[HSE06] ZnMo (I4/mmm, no. 139), +2% (100) biaxial strain: calculated E_gap = 0.00 eV
[TM] FeCs₂F₆ (P-3m1, no. 164), spin-restricted: calculated E_gap = 0.00 eV
[PBEsol+DMFT] CdMnTi₂C (P4/mmm, no. 123): calculated E_gap = 0.00 eV
[HSE06] RuIrScB₂ (I-4m2, no. 119): calculated E_gap = 0.00 eV
[vdW-DF-C09] ZnMgSSe (P6₃mc, no. 186): calculated E_gap = 2.03 eV
[HSE06+D3(BJ)] C4H5NO4Se (P-1), +2.4% uniaxial strain along [010]: calculated E_gap = 4.73 eV
[r2SCAN] PtFe₃Zr₈ (C222, no. 21), +2.4% shear, axes [001] and [010]: calculated E_gap = 0.00 eV
[mBEEF] AlGaMg₆ (P4/mmm, no. 123): calculated E_gap = 0.00 eV
[LDA] Ca₂OSe (P4/nmm, no. 129): calculated E_gap = 2.33 eV
[MGGAC] Pt₄Cr (P-1, no. 2), -1.2% (100) biaxial strain: calculated E_gap = 0.00 eV
[HSE06+D3] C₂H₉N₄O₄As (Cc, no. 9), cell parameters taken from C₂H₉N₄O₄P: calculated E_gap = 6.50 eV
[LAK] Fe₂CuAuO₄ (P-6m2, no. 187), -2.4% (0001) biaxial strain: calculated E_gap = 0.00 eV
[vdW-DF2] Cu₃SrGe₄O₁₂ (Im-3, no. 204): calculated E_gap = 0.42 eV
[mTASK] V4MnRu (P4/mmm), +1.5% shear strain between [100] and [001]: calculated E_gap = 0.00 eV
[TPSS] HfClI₃ (P6₃mc, no. 186): calculated E_gap = 3.29 eV
[HSE06@PBE] Al₃GaAs₂P₂ (Pm, no. 6), uniaxially strained by -3% along [010]: calculated E_gap = 1.82 eV
[GW (G0W0@PBE)] tetragonal WCaO₄, uniaxially strained by -1.5% along [001]: calculated E_gap = 6.04 eV
[MS-PBEl] C₁₂H₈Br₂AuN₄ (P-1, no. 2), under 10 GPa: calculated E_gap = 0.00 eV
[PBEsol] InSiTe₃, freestanding sheet, -3% in-plane biaxial strain: calculated E_gap = 0.73 eV
[PBEsol] Sc₃Sb₂Se (Immm, no. 71): calculated E_gap = 0.00 eV
[evGW0@r2SCAN] MoY₆O₁₂ (R-3, no. 148): calculated E_gap = 4.58 eV
[optB88-vdW+U] Bi₂CF₂ (P-3m1, no. 164): calculated E_gap = 0.00 eV
[HSE06] Zn₂Mg₂S₃Se (R3m, no. 160): calculated E_gap = 3.10 eV
[B3LYP] ZnK₂GeSe₄ (P4/nbm, no. 125), cell parameters taken from Rb₂ZnGeSe₄: calculated E_gap = 2.71 eV
[DD-PBE0] 36H-SiC (P3m1), -2.25% biaxial strain in the (0001) plane, other dimensions held: calculated E_gap = 2.64 eV [experiment: unstrained SiC (hexagonal, P63mc): band gap = 2.86 eV (single crystal, 300 K, indirect, optical absorption)]
[r2SCAN] V₂NbAs (Cmcm, no. 63): calculated E_gap = 0.00 eV
[HSE06] SnAl₂SrBa₂S₉ (P-3m1, no. 164): calculated E_gap = 0.00 eV
[HISS] Ruddlesden–Popper Ru₂Sr₃O₇ (I4/mmm, no. 139), -2% (110) biaxial strain: calculated E_gap = 0.00 eV
[HSE06] Zn₂Mg₃Te₅ (Cm, no. 8), cell parameters taken from Cd₃Zn₂Te₅: calculated E_gap = 2.73 eV
[r2SCAN] PdCsC₂N₂Br (I4/mmm, no. 139): calculated E_gap = 1.22 eV
[HSE06] NbLaCa₂O₆ (P2₁/c, no. 14), uniaxially strained by +1% along [001], zero transverse strain: calculated E_gap = 4.81 eV
[mBEEF] In4Ga2Te3Se3 (P3m1), +2.4% biaxial strain in the (0001) plane, other dimensions held: calculated E_gap = 0.44 eV